Computed values

Calculations on In2AlGaO6 in R3 with MACE-MPA-0+D3(BJ) (machine-learned potential) yield a θ_D from elastic constants of 512.1 K.
With r2SCAN, we obtain for a (11-20)-oriented TiAl surface in P-6m2 (8.6 Å film) a density of states within about 0.2 eV of the Fermi energy of 0.783 states/eV per atom.
Calculations on P_As (site 1 of 2) in In2Al2AsSb3 in Pm (1 in 4) with PBE0 yield a calculated width of the largest electronic gap close to E_F of 1.699 eV and a calculated gap between the highest occupied and lowest unoccupied levels of 1.699 eV.
Calculations on the (010) surface of TiCoNi2Al2 in Amm2 (8.1 Å film) with LDA yield a density of states within about 0.2 eV of the Fermi energy of 0.777 states/eV per atom.
With PBEsol, we obtain for In2Ga2PSb3 in R3m a formation enthalpy of -0.05 eV/atom.
Calculations on a (100)-oriented SrFe2As2 surface in I4/mmm (7.9 Å film) with r2SCAN (remark: doubtful: it includes the strain energy of another functional's geometry) yield an E_surf of 0.49 J m⁻².
Calculations on a freestanding sheet of rhombohedral WS2 (1 layer) with LDA yield a cleaving energy of 0.30 J m⁻².
Calculations on N_i^0 in NiAl7 in C2/m (32-atom cell, from the pure elements) with PBE (remark: doubtful: it includes the strain energy of another functional's geometry) yield a defect formation enthalpy ΔH_f of -0.05 eV.
Calculations on Zr_Hf (site 1 of 3) in Hf3TaNb2N6 in P3m1 (1 in 12) with r2SCAN yield a density of states within about 0.4 eV of the Fermi energy of 0.291 states/eV per atom.
With LDA, we obtain for a freestanding sheet of MnBi2S2Te2 in R3m (2 layers) a total magnetic moment per atom of 0.71 Bohr magnetons per atom.
Calculations on PtNiSi2 in Pmc21 with PET-OMat-S (machine-learned potential) yield a volume per atom of 13.7 Å³/atom.
Calculations on Sc_Ca^0 in CaScPt4 in F-43m (24-atom cell) with PBEsol yield a density of states within about 0.4 eV of the Fermi energy of 0.673 states/eV per atom.
Calculations on In substituting for Hg (site 3 of 5) in Cd2Hg5Te7 in R3m (6.67% In) with PBEsol yield a calculated gap between the highest occupied and lowest unoccupied levels of 0.000 eV.
Experimentally, Ta2O5 (phase not stated) has a band gap of 4.0 eV. Calculations on Ta2O5 in Cmmm with TPSS yield a calculated width of the largest electronic gap close to E_F of 2.367 eV and a calculated gap between the highest occupied and lowest unoccupied levels of 2.367 eV.
Calculations on a neutral O vacancy (site 3 of 4) in TaNbO5 in C2/m (28-atom cell) with LAK yield a cell spin magnetic moment of 1.996 μB and a highest spin moment of any atom of 0.553 μB.
Experimentally, InAs (F-43m) has an ionisation energy of 5.31 eV (photothreshold). With PBEsol, we obtain for a (001)-oriented InAs surface in Pa-3 (11.3 Å film) an E_vac − E_VBM of 4.79 eV.